{"formula": "Mo(110)-(2×1)-O (θ = 1/2, 3-fold hollow sites)", "case": "surface Mo atom (bonded to 2 O and 10 Mo, and to F of the adsorbate; 1.1 Å below the adsorbate-free surface's top heavy atom) beside adsorbed atomic F, coverage 0.89 per nm²", "xc": "RPBE ΔSCF on r²SCAN+rVV10 geometries", "remark": "its lab check passed, but had no case like this", "Mo 3d5/2 BE (vs. E_F, one-point calibration to experiment) [eV]": 228.35, "molybdenum 3d5/2 core-electron binding energy shift (ΔCEBE) from the same level in the substrate [eV]": 0.45}